Computed values

| Crystal | Symmetry | Theory | Result |
|---|---|---|---|
| InMg15 | P-6m2, No. 187 | r2SCAN | modulus of elasticity in shear 22.7 GPa; Young's modulus E 57.4 GPa; Poisson's ratio σ 0.27; crystallographic density Dx 2.21 g/cm3; bulk modulus 40.9 GPa; universal anisotropic index 0.10 |
| Ba8InPd2Rh | P2/m, No. 10 | r2SCAN | Ba 5d PDOS at EF (states/eV/Ba atom) 0.50; Rh 4d PDOS at EF (states/eV/Rh atom) 0.089; Pd 4d PDOS at EF (states/eV/Pd atom) 0.034; In 5s PDOS at EF (states/eV/In atom) 0.032; In 5p PDOS at EF (states/eV/In atom) 0.89 |